With LAK, we obtain for Sn$_\text{Zr}$ (next to 6 N) in Hf$_{2}$Zr$_{2}$CN$_{3}$ (space group P3m1, No. 156) (on 1 of 8 sublattice sites) a N(E) within ~0.4 eV of E$_{F}$ of 0.263 states/eV per atom. With DFT-PBEsol, we obtain for neutral Vac$_\text{O}$ (site 5 of 5) in Sr$_{3}$CaFe$_{4}$O$_{12}$ (space group Amm2, No. 38) (40 atoms/cell) a N(E) within ~0.4 eV of E$_{F}$ of 0.321 states/eV per atom, a degree of spin polarisation around E$_{F}$ of -41.20 %, a total magnetic moment per cell of 26.46 μB and a largest single-site spin moment (m$_{max}$) of 2.723 μB. Calculations on Ti$_{5}$Co$_{6}$Ni (space group Immm, No. 71) with DFT-PBEsol yield a N(E) within ~0.4 eV of E$_{F}$ of 0.804 states/eV per atom, a VRH shear modulus G of 69.53 GPa, a polycrystalline Young's modulus (Hill) of 187.5 GPa, a VRH Poisson's ratio of 0.348, a polycrystalline longitudinal elastic wave velocity v$_{l}$ of 6.330 km/s and a transverse sound velocity v$_{t}$ of the polycrystalline aggregate of 3.054 km/s. With BEEF-vdW, we obtain for neutral Co$_\text{i}$ in SrCo$_{4}$O$_{8}$ (space group R-3m, No. 166) (26 atoms/cell) a N(E) within ~0.4 eV of E$_{F}$ of 0.651 states/eV per atom, a degree of spin polarisation around E$_{F}$ of -37.31 %, a total magnetic moment per cell of 4.989 μB and a largest single-site spin moment (m$_{max}$) of 2.313 μB.